First-principles data

AuCu3O2 [#166], (0001) slab, slab thickness = 8.7 Å / WC (remark: doubtful: it includes the strain energy of another functional's geometry) / surface energy σ: 0.70 J/m^2
Ta [Im-3m], (111) surface, 4.7 Å film / PBEsol / surface energy σ: 3.02 J/m^2; vs experiment: Ta (Im-3m): mean surface energy 2.5 J/m² (solid-vapor, at the melting point)
Al5P3As2 [#44], (100) slab, slab thickness = 4.0 Å / vdW-DF-cx (remark: doubtful: it includes the strain energy of another functional's geometry) / surface energy σ: 0.86 J/m^2
Li2ScInO4 [#119], (100) slab, slab thickness = 4.2 Å / PBEsol / surface energy σ: 0.84 J/m^2
ZrTiSi4 [#59], (010) slab, slab thickness = 7.2 Å / LDA / surface energy σ: 1.87 J/m^2
ruthenium (Ru), (10-10) slab, slab thickness = 9.3 Å / PET-OMat-S (machine-learned potential) / surface energy σ: 2.84 J/m^2
B1 aluminum arsenide, (110) slab, slab thickness = 13.0 Å / SCAN (remark: doubtful: it includes the strain energy of another functional's geometry) / surface energy σ: 0.75 J/m^2
ScCu2AlO4 [P-3m1], (11-20) surface, 6.0 Å film / rigid-ion Morse (force field) / surface energy σ: 1.01 J/m^2
MgCdSTe [P3m1], (11-20) surface, 6.5 Å film / PBEsol+D3(BJ) (remark: doubtful: it includes the strain energy of another functional's geometry) / surface energy σ: 0.58 J/m^2
MgZnO2 [#156], (11-20) slab, slab thickness = 9.9 Å / MACE-MPA-0 (machine-learned potential) / surface energy σ: 1.13 J/m^2
FeB-type HfSi [Pnma], (001) surface, 5.2 Å film / PBEsol / surface energy σ: 2.55 J/m^2
cadmium telluride (CdTe), (110) slab, slab thickness = 4.7 Å / PBE / surface energy σ: 0.16 J/m^2
TaWN2 [#31], (100) slab, slab thickness = 9.2 Å / PBEsol / surface energy σ: 1.59 J/m^2
Fe2PtCo [#47], (110) slab, slab thickness = 6.3 Å / PBEsol / surface energy σ: 2.21 J/m^2
TiO2(B) [C2/m], (100) surface, 11.8 Å film / PET-OMat-S (machine-learned potential) / surface energy σ: 0.69 J/m^2; vs experiment: TiO2 (rutile, P42/mnm): mean surface energy 2.2 J/m² (surface enthalpy)
cubic germanium telluride [#225], (100) slab, slab thickness = 18.0 Å / PBEsol / surface energy σ: 0.22 J/m^2
MoNbAs2 [#164], (10-10) slab, slab thickness = 5.8 Å / PET-MAD-S 1.6 (machine-learned potential) / surface energy σ: 1.19 J/m^2
HfTiGe2 [Amm2], (010) surface, 3.8 Å film / PET-OMat-S (machine-learned potential) / surface energy σ: 1.58 J/m^2
tetrataenite (NiFe), (110) slab, slab thickness = 5.2 Å / r²SCAN / surface energy σ: 2.57 J/m^2
Li6SbAs [R-3m], (10-10) surface, 3.9 Å film / PBEsol / surface energy σ: 0.69 J/m^2
iridarsenite (iridium diarsenide), (010) slab, slab thickness = 6.1 Å / PBE (remark: doubtful: it includes the strain energy of another functional's geometry) / surface energy σ: 1.32 J/m^2
PtNiCuAl2 [#156], (11-20) slab, slab thickness = 8.1 Å / SevenNet-0 (machine-learned potential) / surface energy σ: 1.28 J/m^2
alpha-lead fluoride, (001) slab, slab thickness = 11.7 Å / AM05 / surface energy σ: 0.24 J/m^2
copper (Cu), (311) slab, slab thickness = 8.5 Å / PBE (remark: doubtful: it includes the strain energy of another functional's geometry) / surface energy σ: 1.94 J/m^2; vs experiment: Cu (Fm-3m): mean surface energy 1.67 J/m²
Ag3Pt [#221], (111) slab, slab thickness = 4.6 Å / PET-OMat-S (machine-learned potential) / surface energy σ: 0.94 J/m^2
t-zirconia, (100) slab, slab thickness = 9.0 Å / LDA (remark: doubtful: it includes the strain energy of another functional's geometry) / surface energy σ: 1.98 J/m^2; vs experiment: ZrO2 (tetragonal, P42/nmc): mean surface energy 0.9 J/m² (powder, nanostructure, surface enthalpy, nanocrystalline, area from XRD crystallite size, oxide melt solution calorimetry)
C49 zirconium disilicide, (001) slab, slab thickness = 7.4 Å / AM05 (remark: doubtful: it includes the strain energy of another functional's geometry) / surface energy σ: 1.77 J/m^2
GaAlAs2 [#156], (11-20) slab, slab thickness = 12.0 Å / PBEsol / surface energy σ: 0.68 J/m^2
In3Al3SbP2As3 [#157], (10-10) slab, slab thickness = 12.4 Å / PBE (remark: doubtful: it includes the strain energy of another functional's geometry) / surface energy σ: 0.52 J/m^2
Co2HfSi2 [#139], (100) slab, slab thickness = 5.5 Å / PBEsol / surface energy σ: 2.87 J/m^2
TaNbN2 [#36], (110) slab, slab thickness = 4.1 Å / PBEsol / surface energy σ: 3.02 J/m^2
gallium antimonide (GaSb), (110) slab, slab thickness = 8.6 Å / SCAN (remark: doubtful: it includes the strain energy of another functional's geometry) / surface energy σ: 0.58 J/m^2